c-In2O3, Y-on-In substitution (Y_In), In sublattice position coordinated by 6 O atoms, mean separation 2.19 Å, total spin magnetization 1 μB (charge state +1), 0 μB (charge state 0) by HSE06 (remark: from an extrapolated curve; such barriers missed their lab check, and real ones can be far lower) => Marcus capture barrier (electron capture at charge +1) 0.44 eV
monoclinic Ga2O3, N–vacancy defect pair (N_O–V_O), O sites with 4 Ga ligands, mean bond length 2.01 Å, and 4 Ga ligands, mean bond length 2.01 Å, net spin moment 1 μB when the charge is +2 and 0 μB when it is +1, metastable geometry at charge +2 by r²SCAN (remark: from an extrapolated curve; such barriers missed their lab check, and real ones can be far lower) => Marcus capture barrier (electron capture at charge +2) 0.49 eV
zincite (ZnO), Pt-on-Zn substitution (Pt_Zn), spin magnetic moments of 2 and 1 μB in charge states +2 and +1, respectively by HISS (remark: the spin is unsure; such barriers missed their lab check, and real ones can be far lower) => Marcus capture barrier (electron capture at charge +2) 0.46 eV, classical capture barrier from the configuration-coordinate curves (hole capture at charge +1) 0.01 eV, Marcus capture barrier (hole capture at charge +1) 0.00 eV
monoclinic HfO2 [P21/c, No. 14], Si–vacancy defect pair (Si_Hf–V_O), O site with 3 Hf ligands, mean bond length 2.08 Å, net spin moment 0 μB when the charge is -2 and 1 μB when it is -3, metastable geometry at charge -2 by HSE06 (remark: it has rearranged away from the named sites; one charge is never the lowest (negative U); from an extrapolated curve; such barriers missed their lab check, and real ones can be far lower) => Marcus capture barrier (electron capture at charge -2) 0.07 eV
diamond cubic Si [Fd-3m], In on Si's site next to interstitial Cr, net spin 4 μB at charge +1 and 5 μB at charge 0 by HISS (remark: the carrier changes its orbital on the way; such barriers missed their lab check, and real ones can be far lower) => Marcus capture barrier (electron capture at charge +1) 1.95 eV, Marcus capture barrier (hole capture at charge 0) 0.29 eV
periclase (MgO), Tc-on-Mg substitution (Tc_Mg), spin magnetic moments of 2 and 1 μB in charge states +1 and 0, respectively by HSE06 (remark: the carrier changes its orbital on the way; such barriers missed their lab check, and real ones can be far lower) => Marcus capture barrier (electron capture at charge +1) 0.32 eV, Marcus capture barrier (hole capture at charge 0) 1.76 eV
InGaZnO4 [P2/m, No. 10], N–Sn defect pair (N_O–Sn_In), cation-ordered, In site with 6 O neighbours (mean 2.19 Å) and O site with 3 In + 1 Zn neighbours (mean 2.12 Å), moment 2 μB in charge state +2 and 1 μB in charge state +1, metastable configuration at charge +1 by DD-r2SCAN (remark: one charge is never the lowest (negative U); the pair isn't bound at some charges; such barriers missed their lab check, and real ones can be far lower) => Marcus capture barrier (electron capture at charge +2) 0.97 eV, Marcus capture barrier (hole capture at charge +1) 0.00 eV
cubic Y2O3 [Ia-3], Sb on Y's site, on the Y site with 6 O neighbours at a mean 2.28 Å, net spin 0 μB at charge 0 and 1 μB at charge -1, in a metastable form at charge 0 by HSE06 (remark: one charge is never the lowest (negative U); the carrier changes its orbital on the way; one vibration describes it poorly; the host also self-traps holes; from an extrapolated curve; such barriers missed their lab check, and real ones can be far lower) => Marcus capture barrier (hole capture at charge -1) 0.84 eV
4H-SiC, N–N defect pair (N_C–N_i), C k-site, spin moment 1 μB at q = +1, 0 μB at q = 0, not the ground-state structure at q = 0 but a metastable one by DD-r2SCAN (remark: it has rearranged away from the named sites; other motions may carry the capture; the carrier changes its orbital on the way; such barriers missed their lab check, and real ones can be far lower) => Marcus capture barrier (electron capture at charge +1) 0.09 eV
ordered Hf0.5Zr0.5O2 [Pc, No. 7], Au-on-Hf substitution (Au_Hf), spin-polarized, total moment 1 μB at charge state -4 and 0 μB at charge state -5, not the lowest-energy structure but a metastable one at charge state -4 by HISS (remark: one charge is never the lowest (negative U); it has rearranged away from the named sites; an unsure charge correction; the host also self-traps holes; such barriers missed their lab check, and real ones can be far lower) => Marcus capture barrier (hole capture at charge -5) 2.26 eV
zinc-blende GaP [F-43m], Ga on P's site, net spin 3 μB at charge +1 and 2 μB at charge 0 by r²SCAN (remark: the spin is unsure; a lower electronic state was found; such barriers missed their lab check, and real ones can be far lower) => Marcus capture barrier (electron capture at charge +1) 1.97 eV, classical capture barrier from the configuration-coordinate curves (hole capture at charge 0) 0.00 eV, Marcus capture barrier (hole capture at charge 0) 0.00 eV
monoclinic ZrO2, Pt-on-Zr substitution (Pt_Zr), spin magnetic moments of 0 and 1 μB in charge states -2 and -3, respectively by r²SCAN (remark: one charge is never the lowest (negative U); one charge would lose its carrier to a band; the host also self-traps holes; from an extrapolated curve; such barriers missed their lab check, and real ones can be far lower) => Marcus capture barrier (hole capture at charge -3) 1.76 eV
zinc-blende CdTe, Pd-on-Cd substitution (Pd_Cd), spin magnetic moments of 3 and 2 μB in charge states +1 and 0, respectively by HSE06 (remark: such barriers missed their lab check, and real ones can be far lower) => Marcus capture barrier (electron capture at charge +1) 1.73 eV, classical capture barrier from the configuration-coordinate curves (hole capture at charge 0) 0.00 eV, Marcus capture barrier (hole capture at charge 0) 0.00 eV
beta-Si3N4, B–Si defect pair (B_Si–Si_N), N sublattice position coordinated by 3 Si atoms, mean separation 1.73 Å, total spin magnetization 1 μB (charge state +1), 0 μB (charge state 0) by DD-r2SCAN (remark: the same atoms are lower as another defect; such barriers missed their lab check, and real ones can be far lower) => Marcus capture barrier (hole capture at charge 0) 0.31 eV
anatase TiO2, Zn-on-Ti substitution (Zn_Ti), spin magnetic moments of 1 and 0 μB in charge states -1 and -2, respectively by r²SCAN (remark: one charge is never the lowest (negative U); from an extrapolated curve; such barriers missed their lab check, and real ones can be far lower) => Marcus capture barrier (electron capture at charge -1) 0.30 eV
alpha-quartz SiO2 [P3221], P on Si's site next to a vacancy of Si, net spin 1 μB at charge 0 and 0 μB at charge -1, in a metastable form at charge -1 by HSE06 (remark: other motions may carry the capture; one vibration describes it poorly; such barriers missed their lab check, and real ones can be far lower) => Marcus capture barrier (electron capture at charge 0) 0.18 eV